2H-WS2:Cl (P63/mmc, [Cl] = 3.7×10²⁰ cm⁻³, 1% of S sites), bulk layered crystal, periodic array of neutral dopants, at the undoped r2SCAN+rVV10 lattice, site symmetry 3m by r2SCAN+rVV10 (remark: not checked against measurements) => average first-shell distance around chlorine 2.506 Å, deviation of the chlorine position from the ideal site 0.11 Å, average nearest-neighbor distance of the replaced atom in the undoped crystal 2.409 Å
Cl-doped SnO2 (P42/mnm, 1.56% of O sites substituted, 8.6×10²⁰ cm⁻³), periodic array of neutral dopants, at the undoped r2SCAN lattice, site symmetry mm2 by r2SCAN meta-GGA (remark: not checked against measurements; another form is close in energy, and other methods may prefer it) => average first-shell distance around chlorine 2.381 Å, shortest distance from Cl to an atom in its first coordination shell 2.344 Å, longest bond distance from Cl to its first coordination shell 2.400 Å, deviation of the chlorine position from the ideal site 0.08 Å, average nearest-neighbor distance of the replaced atom in the undoped crystal 2.064 Å, direction-averaged linear strain of the lattice at zero stress 0.549 %